- bare W(110) slab, inhibitor layer of dichlorodimethylsilane (bound by SiMe2Cl2 → SiC2H6* + 2 Cl*), slab cell with a surface area of 1.48 nm²: rev-vdW-DF2//r²SCAN+rVV10 (remark: r2SCAN+rVV10 missed its lab check on layers' densities and losses; its electronic state is in doubt) reaction energy per newly adsorbed molecule as the surface density rises from 0 to 0.7 molecules/nm² -3.16 eV, reaction energy per newly adsorbed molecule as the surface density rises from 0.7 to 1.3 molecules/nm² -3.26 eV, reaction energy per newly adsorbed molecule as the surface density rises from 1.3 to 2 molecules/nm² -2.86 eV, reaction energy per newly adsorbed molecule as the surface density rises from 2 to 2.7 molecules/nm² -0.52 eV
- bare Mo(110) slab, inhibitor layer of 1,2,4-triazole (bound by triazole → C2H3N3*), slab cell with a surface area of 1.54 nm²: RPBE//r²SCAN+rVV10 (remark: r2SCAN+rVV10 missed its lab check on layers' densities and losses) reaction energy per newly adsorbed molecule as the surface density rises from 0 to 0.7 molecules/nm² -3.01 eV, reaction energy per newly adsorbed molecule as the surface density rises from 0.7 to 1.3 molecules/nm² -3.04 eV, reaction energy per newly adsorbed molecule as the surface density rises from 1.3 to 2 molecules/nm² -3.33 eV, reaction energy per newly adsorbed molecule as the surface density rises from 2 to 2.6 molecules/nm² -2.75 eV, reaction energy per newly adsorbed molecule as the surface density rises from 2.6 to 3.3 molecules/nm² -0.51 eV
- non-crystalline Al2O3 with 7.2 surface OH groups per square nanometer, inhibitor layer of pivalic acid (bound by tBuCOOH + OH* → C5H9O2* + H2O), slab cell with a surface area of 1.11 nm²: optB88-vdW//r²SCAN+rVV10 (remark: r2SCAN+rVV10 missed its lab check on layers' densities and losses; one patch of a glass that a learned potential made; the slab has a lower form) reaction energy per newly adsorbed molecule as the surface density rises from 0 to 0.9 molecules/nm² -1.00 eV, reaction energy per newly adsorbed molecule as the surface density rises from 0.9 to 1.8 molecules/nm² -0.81 eV, reaction energy per newly adsorbed molecule as the surface density rises from 1.8 to 2.7 molecules/nm² -0.57 eV, reaction energy per newly adsorbed molecule as the surface density rises from 2.7 to 3.6 molecules/nm² -0.32 eV, reaction energy per newly adsorbed molecule as the surface density rises from 3.6 to 4.5 molecules/nm² 2.11 eV
- bare monoclinic HfO2(-111) substrate, ordered monolayer of the alcohol C4H10O (R-OH → RO* + H*, R = butyl, H* on a surface anion): optB88-vdW on rev-vdW-DF2 geometries (remark: not checked against measurements; a small difference, which magnifies errors; at one density or more, protons moved, so the layer isn't quite the equation's product) energy change per molecule added on taking the packing density from 2.29 to 4.58 per nm² (negative if energy is released) -1.7 eV
- (0001)-oriented alpha-quartz SiO2 substrate with 9.7 geminal surface hydroxyls per nm², ordered monolayer of the silanetriol C11H26O4Si (O-H* + R-Si(OH)3 → O-Si(OH)2R* + H2O, R = 11-hydroxyundecyl): r²SCAN+rVV10 on rev-vdW-DF2 geometries (remark: not checked against measurements; the silanes aren't cross-linked; a small difference, which magnifies errors; at one density or more, includes a rearrangement of the surface) energy change per molecule added on taking the packing density from 3.25 to 4.87 per nm² (negative if energy is released) -1.7 eV
- unmodified copper (111), ordered monolayer of the phosphonic acid C6H7O3P (R-PO(OH)2 → RPO3H* + ½ H2, R = phenyl): rev-vdW-DF2 (remark: not checked against measurements; a small difference, which magnifies errors) energy change per molecule added on taking the packing density from 3.64 to 4.55 per nm² (negative if energy is released) -1.7 eV, energy change per molecule added on taking the packing density from 4.55 to 5.21 per nm² (negative if energy is released) 2.0 eV
- bare Ru(0001) slab, inhibitor layer of benzoic acid (bound by PhCOOH → C7H5O2* + ½ H2), slab cell with a surface area of 1.57 nm²: rev-vdW-DF2//r²SCAN+rVV10 (remark: r2SCAN+rVV10 missed its lab check on layers' densities and losses) reaction energy per newly adsorbed molecule as the surface density rises from 0 to 0.6 molecules/nm² -3.08 eV, reaction energy per newly adsorbed molecule as the surface density rises from 0.6 to 1.3 molecules/nm² -3.09 eV, reaction energy per newly adsorbed molecule as the surface density rises from 1.3 to 1.9 molecules/nm² -3.12 eV, reaction energy per newly adsorbed molecule as the surface density rises from 1.9 to 2.5 molecules/nm² -0.93 eV